Simulation summary

crystal & space group & method & remark & heat of formation [eV atom⁻¹] \\
\hline
ordered CdSe$_{0.25}$Te$_{0.75}$ & P$\bar{4}$m2 & rSCAN & doubtful: it includes the strain energy of another functional's geometry & -0.59 \\
RuCo$_{3}$SiGe & Pm & DFT-PBE & - & -0.24 \\
BeAgN & P2$_{1}$/c & PBE+D4 & doubtful: it includes the strain energy of another functional's geometry & -0.23 \\
AgS & F$\bar{4}$3m & DFT (LDA) & - & 0.07 \\